Formula	Space group	Case	Theory	Remark	Result	experimental value
Ga₃PAs₂	P3m1	under biaxial strain of +0.5% in the (0001) plane	GGA-PBE	-	minimum optical phonon frequency ω_min at the Γ point (imaginary modes negative) 56.39 cm-1	-
CuAu-ordered In₀.₅Ga₀.₅Sb	P-4m2	-	GGA-PBE	-	structural energy difference relative to the P3m1 form -14.64 meV atom⁻¹	-
TiW	Pm-3m	ε_[111] = -2.4%, uniaxial	GGA-PBE	without LO-TO splitting	top zone-centre optical mode 247 cm-1	-
IrAsI	-	sheet, in-plane εxx = εyy = +1.5%	GGA-PBE	-	average DOS within approximately ±0.2 eV of the Fermi level 0.804 states/eV per atom	-
Cs₂LiYF₆	Fm-3m	-	DFT-LDA	-	electron effective mass m* 0.44 m_e	-
PdTa₂S₄Se₂	-	sheet	DFT-LDA	-	average DOS within approximately ±0.2 eV of the Fermi level 0.143 states/eV per atom	-
Ba₃TiO₅	I4/mcm	+1% (110) biaxial strain, out-of-plane dimension fixed	GGA-PBE	-	electron effective mass m* 1.47 m_e	-
ordered LaCl₁.₅Br₁.₅	Pm	+1.8% shear, axes [010] and [001]	GGA-PBEsol	doubtful	hole eff. mass (directional harmonic avg.) 0.874 m_e	-
Ti₃Co₃Ge₂Si	P-6	-	revPBE	-	calculated Eg 0.00 eV	-
Pb₂ZrTiO₆	P4mm	under biaxial strain of +2.4% in the (001) plane	GGA-PBEsol	-	strain energy 8.996 meV atom⁻¹; half-trace of the in-plane stress tensor (compression negative) 4.588 GPa	-
3R-MoSe₂	R3m	under biaxial strain of -1% in the (0001) plane	GFN1-xTB (tight binding)	doubtful: it relaxed to a cell whose proportions differ from the given one's by over 8%	calculated lowest direct band-gap energy E_dir 1.306 eV	unstrained MoSe2 (P63/mmc): smallest direct gap = 1.42 eV (bulk)
AgCuAl2S4	I-4	-	HSE03	-	calculated Eg 2.81 eV	-